With r2SCAN+rVV10, we obtain for a free-standing α-Ga2O3(11-20) thin film (corundum, R-3c, 2 cation layers) (bare slab, Miller indices for a 5.0 × 5.0 × 13.4 Å cell) (remark: not checked against measurements; it may have no barrier to the lower form; only metastable) a mean interplanar spacing of cation planes 1 and 2 over both film surfaces, indexed from each surface inwards of 2.432 Å.
With HSE06-D3(BJ)//r2SCAN+rVV10, we obtain for the reaction O-H* + SiH2(NEt2)2 → O-SiH2(NEt2)* + HNEt2 (first ligand exchange) on silanol-terminated SiO2(101) in the α-cristobalite structure, α_OH = 4.9 OH/nm² (single silanols only) (surface cell area 1.63 nm²) (remark: r2SCAN+rVV10 missed its lab check on barriers) a transition-state energy relative to the adsorbed state of 0.36 eV, a relative energy of the transition state (zero = separated reactants) of -0.71 eV, a reverse barrier from the adsorbed products of 0.76 eV and an energetic span of the reaction path, desorption included (largest rise from any state to a later one) of 0.42 eV.
With PBE0-D3(BJ)//ωB97X-D3(BJ), we obtain for the gas-phase electron-impact dissociative ionization e + CHF2 → CF2⁺ + H + 2e (remark: not checked against measurements) a thermodynamic threshold energy at 0 K of 14.02 eV.
With transition-state theory on ωB97M-V//PBE0-D3(BJ) with Lindemann falloff, we obtain for the gas-phase reaction Al(N(CH3)2)2Cp → AlH(N(CH3)2)Cp + CH3NCH2 (remark: this method missed its lab check on main-group rates) a log10 k(T, p) in s⁻¹ for T = 300 °C, p = 100 Pa, bath gas N2 of -3.3.
With LAK + Landauer transport, we obtain for B on the Si sublattice at the (131) twin in C54 TiSi2 (1.37 nm⁻² solute, setting a < b < c) (remark: the same calculation in r2SCAN missed its lab check on pure metals' clean boundaries; may not be converged) an impurity-induced excess boundary resistance (resistance × area) of -0.080 fΩ m², an AR of 1.83 fΩ m², a mean reflection coefficient for electrons of 53.5 % and an areal Landauer conductance of 0.2919 ×10¹⁵ S/m².
Calculations on gaseous MoO2(OH) (name: hydroxodioxomolybdenum) with CCSD(T)//ωB97X-D3(BJ) (remark: not checked against measurements) yield a vertical IE of 9.13 eV, an IE_ad of 8.92 eV, an electron affinity at the fixed neutral geometry of 1.68 eV, an electron affinity (adiabatic) of 1.96 eV and a first VDE of the corresponding monoanion of 2.00 eV.
Calculations on the gas-phase electron-impact dissociative ionization e + SiH2FCl → SiHFCl⁺ + H + 2e with ωB97M-V//ωB97X-D3(BJ) (remark: not checked against measurements) yield a thermodynamic threshold energy at 0 K of 11.92 eV.
With r2SCAN+rVV10, we obtain for the band of the bend of OH bonded to two Hf (the 5th highest in wavenumber of 5 such; one mode per cell) at the reacting site after the step O-H* + HfI4 → O-HfI3* + HI on OH-covered monoclinic HfO2(-111) (2.3 terminal OH nm⁻², 2.3 bridging OH nm⁻²) (1.3 nm² supercell) (remark: such values missed their lab check in r2SCAN+rVV10; the product may have lower forms) a harmonic frequency of 586 cm-1.